Simulation summary

HSE12s predicts that LaLuP2 [P4/mmm] has a density of states within about 0.2 eV of the Fermi level of 0.039 states/eV per atom.

TM predicts that UCoGa [P-62m] ((0001) in-plane biaxial strain of +2.4%, no out-of-plane cell relaxation) has a density of states within about 0.2 eV of the Fermi level of 1.049 states/eV per atom, a spin polarisation near the Fermi level of 28.75 % and a largest spin moment on one atom of 1.672 μB.

r2SCAN+D3(BJ) gives Bi4SeSTe4 [Pm] a volume of 32.5 Å³ per atom.

DFT (r2SCAN) gives Ni3CdAl2 [P4/mmm] a calculated band gap of 0.00 eV.

SevenNet-0 (machine-learned potential) predicts that Ge4STe3 [R3m] has an elastic constant C44 of 13.26 GPa, a Poisson's ratio (Hill average) of 0.279, a longitudinal speed of sound in a polycrystal of 2.644 km/s, a transverse speed of sound in a polycrystal of 1.463 km/s and an elastic Debye temperature of 160.2 K.

hybrid DFT (HSE06) gives IrCo2CuAl4 [R-3m] a calculated band gap of 0.00 eV.

PET-OMat-S (machine-learned potential) gives FeIn5 [I4/mcm] a formation energy of 0.11 eV per atom.

DFT (r2SCAN) gives Ba2PtCu [R3m] ((0001) in-plane biaxial strain of -2.25%) a strain normal to the (0001) plane of 1.068 %.

hybrid DFT (HSE06) gives Ti2Ag3 [I4/mmm] (at 15 GPa) a magnetic moment of 0.44 μB per atom.

DFT (r2SCAN) predicts that Ba2TiOS3 [Immm] has an electron effective mass of 1.05 electron masses.

v2-sregTM predicts that C6H10Cl4N4Pt [P-1] has a calculated band gap of 2.46 eV.

MACE-MPA-0 (machine-learned potential) predicts that Ir2CoNiAl4 [P4/mmm] has an elastic constant C44 of 120.2 GPa, a Poisson's ratio (Hill average) of 0.296, a longitudinal speed of sound in a polycrystal of 5.937 km/s, a transverse speed of sound in a polycrystal of 3.198 km/s and an elastic Debye temperature of 454.3 K.

hybrid DFT (HSE06) gives Ca2V3O8 [C2/m] ((001) in-plane biaxial strain of -0.75%) a largest spin moment on one atom of 0.851 μB, an energy relative to the unstrained cell of 0.790 meV/atom and a mean in-plane stress, positive in tension of -1.425 GPa.

PBEsol+DMFT predicts that MoCo [R-3m] (remark: not the ground state) has a largest lasting moment of a d shell in the paramagnet of 0.438 μB, a largest instantaneous moment of a d shell of 1.771 μB and a mass enhancement of the quasiparticles of 1.598.

DFT-LDA gives Ca2B2SiO7 [P-421m] (-2% uniaxial strain along [100]) an electron effective mass of 0.61 electron masses.

r2SCAN+rVV10 gives Sc4NiPd2Zn [R-3m] a formation energy of -0.67 eV per atom.